Computed values

We ran HSE06 on r2SCAN geometries on an O atom (bonded to 3 Ga at 1.87 to 2.02 Å) in amorphous Ga-Zn oxide (Ga:Zn = 5:1) (defect-free, quenched sample 8) (remark: such values missed their lab check; a learned potential made the glass) and found that its quadrupole coupling C_Q of ¹⁷O is 6.54 MHz.
When an O atom (bonded to 1 In, 2 Ga and 1 Zn; 2.84 Å from the defect) at interstitial H (charge +1; as a hydroxyl; nearest metals Zn at 2.3 Å, Zn at 2.4 Å, Ga at 2.4 Å, Ga at 2.5 Å and In at 3.0 Å) in amorphous In-Ga-Zn oxide (In:Ga:Zn = 2:3:1) is calculated with HSE06 on r2SCAN geometries (remark: such values missed their lab check; a learned potential made the glass), the quadrupole coupling C_Q of ¹⁷O is -2.69 MHz.
We ran r2SCAN meta-GGA on an O atom (bonded to 1 In and 3 Zn; 3.18 Å from the defect) at interstitial H (charge -1; as a hydroxyl; nearest metals Zn at 2.3 Å, In at 2.5 Å, In at 2.7 Å, In at 2.8 Å and In at 2.9 Å) in indium zinc oxide (amorphous, 2 In per 1 Zn) (remark: such values missed their lab check; a learned potential made the glass; it may ionize in a larger cell; metals trap two of the electrons, and in HSE06 such forms are almost never as stable as charge +1) and found that its quadrupole coupling C_Q of ¹⁷O is -2.40 MHz and its field-gradient asymmetry η is 0.85.
When an O atom (bonded to 2 In and 2 Ga at 1.93 to 2.39 Å) in amorphous In-Ga oxide (In:Ga = 1:1) (defect-free, quenched sample 6) is calculated with HSE06 on r2SCAN geometries (remark: such values missed their lab check; a learned potential made the glass), the quadrupole coupling C_Q of ¹⁷O is -3.00 MHz.
When an O atom (bonded to 2 In and 2 Zn; 3.78 Å from the defect) at interstitial H (charge -1; as a hydroxyl; nearest metals Zn at 2.2 Å, In at 2.5 Å, Zn at 2.5 Å, Zn at 2.6 Å and Zn at 2.7 Å) in indium zinc oxide (amorphous, 1 In per 2 Zn) is calculated with HSE06 on r2SCAN geometries (remark: such values missed their lab check; a learned potential made the glass; it may ionize in a larger cell; metals trap two of the electrons, and in HSE06 such forms are almost never as stable as charge +1; includes a lasting rearrangement of the glass; the sign means little, as η is near 1), the quadrupole coupling C_Q of ¹⁷O is -2.16 MHz.
When an O atom (bonded to 4 In at 2.16 to 2.34 Å) in amorphous In-Ga oxide (In:Ga = 2:1) (defect-free, quenched sample 8) is calculated with HSE06 on r2SCAN geometries (remark: such values missed their lab check; a learned potential made the glass), the quadrupole coupling C_Q of ¹⁷O is 1.61 MHz.
When an O atom (bonded to 3 In and 1 Zn; 2.90 Å from the defect) at an O vacancy with one H 4.0 Å away (charge -1; as H on metal; the missing O was bonded to 2 In and 2 Zn; the metals nearest to the vacant site are Ga at 1.6 Å, In at 1.6 Å, Zn at 2.1 Å, Ga at 3.2 Å and Zn at 3.4 Å) in amorphous mixed oxide of indium, gallium and zinc in the atomic proportions 3:1:1 is calculated with LAK on r2SCAN geometries (remark: such values missed their lab check; a learned potential made the glass; it may ionize in a larger cell; metals trap two of the electrons, and in HSE06 such forms are almost never as stable as charge +1), the quadrupole coupling C_Q of ¹⁷O is -2.19 MHz.
We ran r2SCAN meta-GGA on an O atom (bonded to 1 In, 1 Ga and 2 Zn at 1.81 to 2.27 Å) in amorphous In-Ga-Zn oxide (In:Ga:Zn = 1:4:1) (defect-free, quenched sample 4) (remark: such values missed their lab check; a learned potential made the glass) and found that its quadrupole coupling C_Q of ¹⁷O is 3.84 MHz and its field-gradient asymmetry η is 0.61.